Crystal	Symmetry	Case	Theory	Result
ScNbMnFe	P-43m, No. 215	-	vdW-DF-cx	density of states within about 0.4 eV of the Fermi level 0.987 states/eV per atom; spin polarisation near the Fermi level -14.07 %; largest spin moment on one atom 0.217 μB
Co$_3$Al$_2$	R-3m, No. 166	-	MACE-MPA-0 (machine-learned potential)	shear modulus (Hill average) 40.49 GPa; Young's modulus (Hill average) 110.1 GPa; elastic constant C11 218.2 GPa; elastic constant C12 125.2 GPa; elastic constant C13 53.91 GPa; elastic constant C33 270.8 GPa
InGa5Te3Se3	Cm	at 0.5 GPa	r2SCAN+D3(BJ)	lattice constant a 16.91 Å; lattice constant b 3.956 Å; lattice constant c 10.28 Å; density 5.370 g/cm³; mean distance to the nearest neighbour 2.508 Å; shortest distance from Te to its first shell of neighbours 2.629 Å
Cu3AsSeS3	Amm2	-	r2SCAN meta-GGA	density 4.843 g/cm³; mean distance to the nearest neighbour 2.284 Å; lattice constant a 7.513 Å; lattice constant b 7.571 Å; lattice constant c 10.62 Å